Computed values

crystal & space group & functional & mass per unit volume [g/cm3] & ΔE vs. competing phases [meV per atom] & cohesive energy of the solid [eV atom⁻¹] & density of states at the Fermi level [per eV per atom] \\
\hline
B2 LuMg & Pm$\bar{3}$m & r²SCAN & 6.43 & -8 & 3.06 & 1.02 \\